We ran DFT (PBE) on NaVP2S7 in C2 and found that its maximum site-projected spin moment is 1.779 μ_B.
When Co2Te2O9 in Fdd2 is calculated with PBE+U, the maximum site-projected spin moment is 0.890 μ_B.
We ran DFT (PBE) on manganese orthotellurate (Mn3TeO6) in R-3 (-1% (0001) biaxial strain) (remark: not the ground state) and found that its maximum site-projected spin moment is 4.456 μ_B, its strain energy per atom is 1.565 meV per atom and its average in-plane stress (σ_xx + σ_yy)/2 (tensile > 0) is -1.823 GPa.
When CaMnO2 in C2/m is calculated with DFT (r2SCAN), the maximum site-projected spin moment is 4.514 μ_B.
When LiCrAsBr in P3m1 (constrained to the LiCrAsI lattice) is calculated with TPSS, the maximum site-projected spin moment is 3.139 μ_B.
When Sr2Cr5C4 in C2/m is calculated with DFT (PBE), the maximum site-projected spin moment is 2.310 μ_B.
We ran DFT (PBEsol) on Cr4O5 in Cmcm and found that its maximum site-projected spin moment is 3.632 μ_B.
When K4NiCo2O6 in C2/m is calculated with DFT (r2SCAN), the maximum site-projected spin moment is 1.690 μ_B.